{"formula": "Cu₂NSr₄", "sg": "I4/mmm, tetragonal", "xc": "PET-OMat-S (machine-learned potential)", "lowest optical phonon frequency at Γ (imaginary shown as negative) [cm⁻¹]": 53.19}
{"formula": "CsRbS", "sg": "P4₂/mmc, tetragonal", "xc": "PET-OMAD-S (machine-learned potential)", "lowest optical phonon frequency at Γ (imaginary shown as negative) [cm⁻¹]": 32.79}
{"formula": "Ba3Ca", "sg": "Cmmm", "xc": "DFT-PBEsol", "lowest optical phonon frequency at Γ (imaginary shown as negative) [cm⁻¹]": 20.99, "electron-phonon mass enhancement parameter λ": 0.353, "electron mean free path at 300 K [nm]": 6.465}
{"formula": "O", "sg": "Cmcm, orthorhombic", "xc": "vdW-DF3-opt1", "lowest optical phonon frequency at Γ (imaginary shown as negative) [cm⁻¹]": 107.8}
{"formula": "AuMgSc₂", "sg": "Fm3̄m, cubic", "xc": "DFT-HSE06", "lowest optical phonon frequency at Γ (imaginary shown as negative) [cm⁻¹]": 76.31}
{"formula": "BiNY₂", "sg": "P4/nmm, tetragonal", "case": "biaxially strained by +1% in the (110) plane", "xc": "DFT-HSE06", "lowest optical phonon frequency at Γ (imaginary shown as negative) [cm⁻¹]": 49.23}
{"formula": "Hg₂S₄SeZn₃", "sg": "R3m, rhombohedral", "xc": "PET-OMat-S (machine-learned potential)", "lowest optical phonon frequency at Γ (imaginary shown as negative) [cm⁻¹]": 21.88}
{"formula": "pyrochlore-type O₇Sc₂Si₂", "case": "-3% equibiaxial strain in (111), other strain components zero", "xc": "r2SCAN+D3(BJ)-ATM", "lowest optical phonon frequency at Γ (imaginary shown as negative) [cm⁻¹]": 81.83, "average high-frequency dielectric constant": 4.067, "n_avg (long-wavelength limit, mean over directions)": 2.017, "birefringence Δn (ne − no)": 0.004, "measured": "unstrained O7Sc2Si2 (thortveitite, C2/m): refractive index = 1.809 (single crystal, at 589 nm, greatest principal value)"}
{"formula": "MnRh", "sg": "Pm3̄m, cubic", "case": "+2.4% equibiaxial strain in (110), other strain components zero", "xc": "DFT-HSE06", "lowest optical phonon frequency at Γ (imaginary shown as negative) [cm⁻¹]": 188.2}
{"formula": "Sc3SiC", "sg": "Pm-3m", "xc": "BEEF-vdW", "lowest optical phonon frequency at Γ (imaginary shown as negative) [cm⁻¹]": 174.0}
{"formula": "Mg₂Si₂Y", "sg": "P4/mmm, tetragonal", "case": "biaxially strained by +1.6% in the (001) plane", "xc": "HSEsol", "lowest optical phonon frequency at Γ (imaginary shown as negative) [cm⁻¹]": 139.8}
{"formula": "S₂SnSr", "sg": "P4/mmm, tetragonal", "xc": "DFT-HSE06", "lowest optical phonon frequency at Γ (imaginary shown as negative) [cm⁻¹]": -138.2}
{"formula": "Ge₂LaNi", "sg": "R3̄m, rhombohedral", "xc": "PET-OMat-S (machine-learned potential)", "lowest optical phonon frequency at Γ (imaginary shown as negative) [cm⁻¹]": 114.6}
{"formula": "Cd₂Mg₄S₃Se₃", "sg": "P3m1, trigonal", "xc": "PET-MAD-S 1.6 (machine-learned potential)", "lowest optical phonon frequency at Γ (imaginary shown as negative) [cm⁻¹]": 26.66}
{"formula": "WC-type MoP", "case": "uniaxial [11̄00] strain of +2.4%", "xc": "DFT-r2SCAN", "lowest optical phonon frequency at Γ (imaginary shown as negative) [cm⁻¹]": 387.8}
{"formula": "SrRhNiGa2", "sg": "I-4m2", "xc": "DFT-PBEsol", "lowest optical phonon frequency at Γ (imaginary shown as negative) [cm⁻¹]": 107.5, "basal-plane resistivity due to electron-phonon scattering at 300 K [μΩ cm]": 25.56, "phonon-induced electrical resistivity in the c direction at 300 K [μΩ cm]": 12.29, "electron-phonon mass enhancement parameter λ": 0.378, "electron mean free path at 300 K [nm]": 10.05}
{"formula": "Cu2ZnBr4", "sg": "I-42m", "xc": "vdW-DF-cx", "lowest optical phonon frequency at Γ (imaginary shown as negative) [cm⁻¹]": 29.92}
{"formula": "ordered Sn₀.₅Ge₀.₅O", "sg": "P4/nmm, tetragonal", "case": "uniaxial [100] strain of +1%", "xc": "r2SCAN+rVV10", "lowest optical phonon frequency at Γ (imaginary shown as negative) [cm⁻¹]": -61.02}
{"formula": "AsIn₄N₃", "sg": "P3m1, trigonal", "xc": "PET-OMat-S (machine-learned potential)", "lowest optical phonon frequency at Γ (imaginary shown as negative) [cm⁻¹]": 37.84}
{"formula": "Ti6Al3CN2", "sg": "C2/m", "xc": "PET-OMAD-S (machine-learned potential)", "lowest optical phonon frequency at Γ (imaginary shown as negative) [cm⁻¹]": 173.1}
{"formula": "KTe", "sg": "Pbam, orthorhombic", "case": "biaxially strained by -1.6% in the (001) plane", "xc": "DFT-PBEsol", "lowest optical phonon frequency at Γ (imaginary shown as negative) [cm⁻¹]": 12.38}
{"formula": "LuNbO₄", "sg": "Pban, orthorhombic", "xc": "Hartree-Fock", "lowest optical phonon frequency at Γ (imaginary shown as negative) [cm⁻¹]": 59.57}
{"formula": "AuInSb₂", "sg": "P4̄m2, tetragonal", "case": "cell parameters taken from InGaSb₂", "xc": "DFT-r2SCAN", "lowest optical phonon frequency at Γ (imaginary shown as negative) [cm⁻¹]": 20.06}
{"formula": "CoCuNi₂", "sg": "P4/mmm, tetragonal", "case": "cell parameters taken from CoPt₂Cu", "xc": "DFT-r2SCAN", "lowest optical phonon frequency at Γ (imaginary shown as negative) [cm⁻¹]": 95.41}
{"formula": "HI₂Y", "sg": "P6₃/mmc, hexagonal", "xc": "rVV10", "lowest optical phonon frequency at Γ (imaginary shown as negative) [cm⁻¹]": 16.10}
{"formula": "B2NP", "sg": "Pmn21", "xc": "DFT-PBEsol", "lowest optical phonon frequency at Γ (imaginary shown as negative) [cm⁻¹]": 201.8, "average lattice thermal conductivity at 300 K [W/mK]": 77.34, "mean phonon thermal conductivity κph at 300 K, excluding phonon-isotope scattering [W/mK]": 82.12}
{"formula": "Au₃KNa₂PSb", "sg": "R3m, rhombohedral", "xc": "DFT-PBEsol", "lowest optical phonon frequency at Γ (imaginary shown as negative) [cm⁻¹]": 40.94}
{"formula": "Ca₂OTe", "sg": "I4̄2d, tetragonal", "xc": "DFT-HSE06", "lowest optical phonon frequency at Γ (imaginary shown as negative) [cm⁻¹]": 68.74}
{"formula": "NbSiTi", "sg": "P6̄2m, hexagonal", "xc": "PET-OMat-S (machine-learned potential)", "lowest optical phonon frequency at Γ (imaginary shown as negative) [cm⁻¹]": 163.6}
{"formula": "Cd₂HgS₂Te", "sg": "P3m1, trigonal", "xc": "DFT-r2SCAN", "lowest optical phonon frequency at Γ (imaginary shown as negative) [cm⁻¹]": 19.87}
{"formula": "Ti2N2O", "sg": "I4/mmm", "case": "on the lattice of Zr2N2O", "xc": "DFT-HSE06", "lowest optical phonon frequency at Γ (imaginary shown as negative) [cm⁻¹]": -197.6}
{"formula": "B₂CdO₆Si", "sg": "R3̄, rhombohedral", "case": "cell parameters taken from CdB₂GeO₆", "xc": "DFT-PBEsol", "lowest optical phonon frequency at Γ (imaginary shown as negative) [cm⁻¹]": 120.3, "average high-frequency dielectric constant": 3.592, "n_avg (long-wavelength limit, mean over directions)": 1.895, "birefringence Δn (ne − no)": -0.108}